Simulation summary

With r²SCAN+rVV10, we obtain for Si(111) slab with F surface coverage of 19.5 atoms per square nanometre, built from the bare (2×2) surface with adatoms and rest atoms (periodic surface cell, 1.53 nm² in area) (remark: a rebuilt layer, which a real surface needn't reach; from a provisional projection) an ICOHP prior to modification, averaged over the intact Si–Si back bonds of a lifted surface Si that ends up bound to 3 added F of -5.29 eV and a mean ICOHP of unbroken backbonds to Si after surface modification (lifted surface Si bound to 3 of the added F atoms) of -6.23 eV.